Crystal; Space group; System; Theory; Result
CdUO4; R-3m; element: O, temperature: 1200, vacancies: 2; PET-OMat corrected by r²SCAN, by classical dynamics; log O-ion conductivity (or upper bound) at 1200 K with 2% O vacancies 0.01 log₁₀ of S/cm
lead uranate (PbUO4); R-3m; element: O, temperature: 1200, vacancies: 2; PET-OMat corrected by r²SCAN, by classical dynamics; "log O-ion conductivity (or upper bound) at 1200 K with 2% O vacancies 0.47 log₁₀ of S/cm; E_a for O diffusion (2% O-site vacancies, DFT-corrected MLIP-MD) 0.42 eV"